{"compound": "bixbyite In2O3", "space_group": "Ia-3", "system": "substitutional N on the O site, charge +2, spin 1/2, about C1 symmetry, nucleus: In with 5 O at 2.09 to 2.19 Å, 3.45 Å from the atom with the most spin", "method": "HSE06", "remark": "the isotropic part lacks core polarization", "¹¹⁵In hyperfine A-tensor eigenvalue with the smallest absolute value [MHz]": -14.2, "¹¹⁵In A-tensor principal component (middle in magnitude) [MHz]": -16.7, "¹¹⁵In HFC tensor principal value of greatest magnitude [MHz]": -17.5}
{"compound": "R3m γ-InSe with 3.12% As_Se (As concentration 5.3×10²⁰ cm⁻³)", "system": "layered bulk, q = 0 dopants in a periodic supercell, site adjacent to 3 In on the −z side of its layer, cell fixed at the host r2SCAN+rVV10 lattice, dopant site 3m, spin-orbit coupling not included", "method": "r2SCAN on r2SCAN+rVV10 geometries", "remark": "not checked against measurements; another form is close in energy, and other methods may prefer it", "EV − EF [eV]": 0.275, "energy difference between the conduction band edge and the Fermi level (Ec − EF) [eV]": 1.006}
{"compound": "Cu-for-Co substitution at the B20 CoSi(001)//O-terminated α-quartz SiO2(0001) coincidence interface", "system": "solute on an Co site, 1.7 Å from the interface, 1.54 nm²/solute, 8:7 matched surface cells, rotated 0°, SiO2 strained by 2.9%/1.8%", "method": "r2SCAN", "remark": "not checked against measurements; an idealized interface, with no sites tried inside the SiO2; the partner has distorted; r2SCAN probably overstates its magnetism; the host has moments that may be an artifact; the interface was relaxed in a higher electronic state", "segregation energy relative to a substitutional site in bulk CoSi (negative = favorable segregation) [eV]": -1.07}
{"compound": "clean InAs(001) with the β2(2×4) reconstruction", "system": "reaction Zn(C2H5)2(g) → ZnC2H5* + C2H5* (dissociative adsorption) at the two atoms of one dimer (bare As and bare As), top dimer, 2.96 nm² surface cell", "method": "r2SCAN+rVV10", "remark": "this method missed its lab check on barriers; a lower path may exist", "barrier height referenced to the adsorbed state [eV]": 1.45, "ETS relative to separated reactants [eV]": 0.69, "Ea,rev [eV]": 2.22, "overall reaction barrier, maximum energy rise from any state to a subsequent state [eV]": 1.45}
{"compound": "Pd2Al3", "space_group": "P-3m1", "system": "O at a vacancy of Pd near Pd on Al's site, replacing one 2d Al atom", "method": "r2SCAN", "Δr(O, nearest ideal Pd site) [Å]": 1.46}
{"compound": "hydroxylated wurtzite ZnO(0001) (5.6 bridging OH/nm²)", "system": "band of the Zn-O stretch of O bonded to Mo and Zn (2 modes per cell) at the reacting site after the step O-H* + MoO2Cl2 → O-MoO2Cl* + HCl, simulation cell of 1.1 nm²", "method": "PBEsol", "remark": "not checked against measurements; the slab has an unscreened polarization field; the product may have lower forms; rough, from few k-points", "infrared band strength per cell, summed over the two in-plane axes [km/mol]": 29}
{"compound": "α-cristobalite SiO2(101) with 4.9 single silanols per nm²", "system": "band of the rock of CH3 bonded to Si (the highest in wavenumber of 3 such; 3 modes per cell) at the reacting site before the step O-SiMe3* + SiCl4 → O-SiCl3* + SiMe3Cl (earlier: SiMe3(NMe2) binds at O-H and loses NMe2 as HNMe2), 1.6 nm² cell", "method": "PBEsol", "remark": "such values missed their lab check in r2SCAN+rVV10", "intensity-weighted harmonic frequency ΣI_iω_i/ΣI_i [cm⁻¹]": 830}
{"compound": "Zr-Al compound Zr3Al", "space_group": "Pm-3m", "system": "added Zr atom, in an Al site, the original Al pushed off it", "method": "RPBE + defect scattering theory", "remark": "not checked against measurements; a host atom left its site as it relaxed", "dρ_0/dc (c → 0) [μΩ cm per at.%]": 63.0}
{"compound": "(2×2)-O/Ru(0001) (0.25 ML, hcp hollow)", "system": "O atom (bonded to C, and to Ru of the surface; accepting an H bond from O) of intact adsorbed 2,2,6,6-tetramethyl-3,5-heptanedione (enol), θ = 0.57 nm⁻²", "method": "r2SCAN ΔSCF on r2SCAN+rVV10 geometries", "remark": "its lab check passed, but had no case like this", "O 1s core-level binding energy relative to EF (calibrated against one experimental peak) [eV]": 531.28}
{"compound": "a-Ga-Zn-O (cation ratio Ga:Zn = 1:2)", "system": "Ga atom (bonded to 4 O; 3.77 Å from the defect) at an O vacancy (charge 0; the missing O was bonded to 1 Ga and 3 Zn; nearest metals Zn at 1.5 Å, Ga at 1.7 Å, Zn at 2.2 Å, Zn at 2.2 Å and Zn at 3.3 Å)", "method": "r2SCAN", "remark": "not checked against measurements; a learned potential made the glass; with the core hole its sign may differ", "Ga 1s BE shift (initial state only) vs. mean Ga BE of the defect-free film [eV]": 0.11, "initial-state ΔBE(Ga 1s) vs. the same atom without the defect [eV]": 0.17}
{"compound": "reaction 1/2 AlH3(N(CH3)3)(g) + 1/2 [Cu(Me-amd)]2(g) → Cu(s) + 1/2 AlH2(Me-amd)(g) + 1/2 HMe-amd(g) + 1/2 N(CH3)3(g)", "system": "HMe-amd: N,N'-dimethylacetamidine, Me-amd: N,N'-dimethylacetamidinate", "method": "r2SCAN+rVV10//rev-vdW-DF2", "remark": "this method missed its lab check, putting depositions too far uphill", "ΔE_rxn (electronic) [eV]": -1.06, "reaction free energy at 200 °C with each gas at 1 bar [eV]": -1.51, "reaction free energy at 300 °C with each gas at 1 bar [eV]": -1.61, "reaction free energy at 400 °C with each gas at 1 bar [eV]": -1.71}
{"compound": "a-In-Ga-O (cation ratio In:Ga = 1:1)", "system": "O atom (bonded to 1 In and 2 Ga; 3.10 Å from the defect) at an O vacancy holding one H (charge +1; as H on metal; the missing O was bonded to 3 In and 1 Ga; nearest metals In at 2.5 Å, In at 2.5 Å, In at 2.7 Å, Ga at 2.7 Å and In at 3.0 Å)", "method": "r2SCAN", "remark": "such values missed their lab check; a learned potential made the glass; includes a lasting rearrangement of the glass", "¹⁷O C_Q [MHz]": 5.11, "EFG tensor asymmetry": 0.42}